DFT results

Calculations on monoclinic YbBeF₄ (P2₁/c, monoclinic) with r²SCAN yield a shortest Be–F distance of 1.54 angstrom and a shortest Yb–F distance of 2.39 angstrom. With r²SCAN, we obtain for CuAg4Ga2 (Cmmm) a reflectance at a wavelength of 450 nm of 69 %, a reflectance at a wavelength of 550 nm of 72 %, a reflectance at a wavelength of 633 nm of 72 % and a reflectance at a wavelength of 650 nm of 72 %. With r²SCAN, we obtain for tetragonal Ca₂Pt₄ZnGe₃ (P4̄m2, tetragonal) an ε1 at 633 nm of -9.9 and an imaginary part of the relative permittivity at 633 nm of 13. Calculations on Ta2Ir3B5 (Imm2) with r²SCAN yield an interband contribution to ε2 at 3 eV of 18 and an interband contribution to ε2 at 5 eV of 11. Calculations on tetragonal BaMg₆Al₂ (P4/mmm, tetragonal) with r²SCAN yield a N_5d(EF) of Ba in states/(eV·Ba atom) of 0.63 and a N_3p(EF) of Al in states/(eV·Al atom) of 0.51. Calculations on hexagonal Cs₂SnGe₃O₉ (P6₃/m, hexagonal) with r²SCAN yield a 4s orbital population per Ge atom (occupied states) of 0.5, a normalized first moment of the occupied Ge 4s projected density of states about the VBM of -7.22 eV, a 4p orbital population per Ge atom (occupied states) of 1.0, a normalized first moment of the occupied Ge 4p projected density of states about the VBM of -3.91 eV, a 2p orbital population per O atom (occupied states) of 5.1 and a normalized first moment of the occupied O 2p projected density of states about the VBM of -2.00 eV. With r²SCAN, we obtain for tetragonal Sr₂Au₃Al₄Si (P4̄m2, tetragonal) a volume per atom of 21 Å3/atom. With r²SCAN, we obtain for rhombohedral CaMg₂Pd₄Sn (R3̄m, rhombohedral) a reflectance at a wavelength of 450 nm of 42 %, a reflectance at a wavelength of 550 nm of 49 %, a reflectance at a wavelength of 633 nm of 59 % and a reflectance at a wavelength of 650 nm of 60 %. Calculations on CoRuIr6 (P4/mmm) with r²SCAN yield a d ln μ/d ln V of the magnetic moment μ of 1.22 and a bulk modulus of elasticity of 343 GPa. Calculations on monoclinic La₄RuIr (C2/c, monoclinic) with r²SCAN yield a N(EF) of 0.81 per eV per atom. With r²SCAN, we obtain for NaLa4AuO8 (Cmmm) a me*[100] of 0.56 m₀ and an effective electron mass in the c direction of 0.56 m₀. Calculations on CaRh3Si7 (R-3c) with r²SCAN yield a theoretical bandgap energy of 0.0 eV.